DFT results

Crystal	Symmetry	Case	Theory	Result	expt.
BiSbSe3	-	two-dimensional (2D) nanosheet, under +1.5% of biaxial strain in its plane	GGA-PBEsol	lattice parameter a 4.114 angstrom; vertical height h between the lowest and highest atoms 6.800 angstrom	-
W2MoReS8	Pmm2	-	PBE+D3(BJ)	lattice parameter a 3.138 angstrom; cell parameter along the b axis 12.11 angstrom; lattice parameter c 5.461 angstrom	-
chalcopyrite AgAlSe2	I-42d	-	GGA-PBE	lattice parameter a 6.028 angstrom; lattice parameter c 11.12 angstrom; ρ_calc 4.811 g/cm^3; mean nearest-neighbour (NN) spacing 2.488 angstrom; minimum nearest-neighbour distance 2.425 angstrom	a = 5.956, c = 10.75 Å (chalcopyrite), density = 5.07 g/cm³ (chalcopyrite, X-ray)
YSc2InN4	I-4m2	point defect Hf(Sc) (site 1 of 2), 1 in 8	GGA-PBE	lattice parameter a 4.676 angstrom; lattice parameter c 9.388 angstrom; average distance from the dopant site to its 6 nearest neighbors 2.249 angstrom; atomic volume change ΔΩ/Ω_0 0.418 %	-
HfTiN2	P2/m	V substituting for Ti (site 2 of 2), 1 in 6	GGA-PBE	lattice parameter a 4.402 angstrom; cell parameter along the b axis 4.412 angstrom; lattice parameter c 6.981 angstrom; average distance from the dopant site to its 6 nearest neighbors 2.204 angstrom; atomic volume change ΔΩ/Ω_0 -0.295 %	-
ordered In0.25Ga0.25Al0.5N	I-4	-	r²SCAN	lattice parameter a 4.567 angstrom; lattice parameter c 9.040 angstrom; ρ_calc 5.189 g/cm^3; mean nearest-neighbour (NN) spacing 1.933 angstrom; minimum nearest-neighbour distance 1.889 angstrom	-
In2GaP2Bi	P3m1	under -1% of biaxial strain in the (0001) plane (on the ordered crystal's own axes)	GGA-PBEsol	lattice parameter a 4.213 angstrom; lattice parameter c 10.50 angstrom	-
ordered MoS0.75Te1.25	Pm	-	PBE+D3(BJ)	lattice parameter a 6.081 angstrom; cell parameter along the b axis 3.337 angstrom; lattice parameter c 12.80 angstrom; ρ_calc 7.148 g/cm^3; mean nearest-neighbour (NN) spacing 2.559 angstrom; angle β between the conventional lattice vectors a and c 91.92 deg	-
TiCoNiSi6	P3m1	point defect Ga(Si) (next to 3 Co, 1 Ni and 6 Si), 4.17% Ga	GGA-PBE	lattice parameter a 3.697 angstrom; lattice parameter c 10.91 angstrom; average distance from the dopant site to its 10 nearest neighbors 2.576 angstrom; atomic volume change ΔΩ/Ω_0 0.752 %	-
GaB5As6	Cm	point defect Si(As) (site 5 of 6), 1 in 18	r²SCAN	lattice parameter a 13.06 angstrom; cell parameter along the b axis 3.423 angstrom; lattice parameter c 8.343 angstrom; average distance from the dopant site to its 4 nearest neighbors 2.044 angstrom; atomic volume change ΔΩ/Ω_0 -0.681 %	-
Sr2HfTiO6	I4/m	Ta substituting for Hf, 1 in 4	GGA-PBEsol	lattice parameter a 5.596 angstrom; lattice parameter c 8.028 angstrom; average distance from the dopant site to its 6 nearest neighbors 1.993 angstrom; atomic volume change ΔΩ/Ω_0 -0.341 %	-
TlBiSe2	R-3m	point defect Co(Tl), under +2% of biaxial strain in the (0001) plane (on the ordered crystal's own axes), 1 in 7	GGA-PBEsol	lattice parameter a 4.322 angstrom; lattice parameter c 20.74 angstrom; average distance from the dopant site to its 6 nearest neighbors 2.599 angstrom; atomic volume change ΔΩ/Ω_0 -4.915 %	-
cubic HfO2	Fm-3m	-	GGA-PBE	lattice parameter a 5.072 angstrom; ρ_calc 10.71 g/cm^3; mean nearest-neighbour (NN) spacing 2.196 angstrom; average distance d_avg from Hf to the 8 nearest atoms 2.196 angstrom	a = 5.11 Å (cubic), density = 10.43 g/cm³ (cubic)
BaCd2P2	P-3m1	point defect Sn(P), 1 in 12	r²SCAN	lattice parameter a 4.449 angstrom; lattice parameter c 7.676 angstrom; average distance from the dopant site to its 4 nearest neighbors 2.831 angstrom; atomic volume change ΔΩ/Ω_0 2.222 %	-
quartz-type GeO2	-	-	LDA	lattice parameter a 4.877 angstrom; lattice parameter c 5.641 angstrom; ρ_calc 4.486 g/cm^3; mean nearest-neighbour (NN) spacing 1.755 angstrom; minimum nearest-neighbour distance 1.755 angstrom	a = 4.99, c = 5.65 Å (α, quartz type (C8)), density = 4.228 g/cm³ (α-quartz type, 298 K)
ZrO2	P42/nmc	point defect La(Zr), 1 in 8	GGA-PBE	lattice parameter a 3.686 angstrom; lattice parameter c 5.344 angstrom; average distance from the dopant site to its 4 nearest neighbors 2.403 angstrom; atomic volume change ΔΩ/Ω_0 4.783 %	-